DFT results

Compound  System  Method  Remark  ε(+3/+2) − E_VBM, ZnO [eV]  ε(+2/0) − E_VBM, ZnO [eV]  ε(0/-1) − E_VBM, ZnO [eV]
N on O's site near the interface of amorphous Al2O3 on ZnO(11-20)  depth in ZnO = 2.3 Å, relative to interface 1  HSE06  one site in one model; this method missed its lab check  0.51  1.41  1.56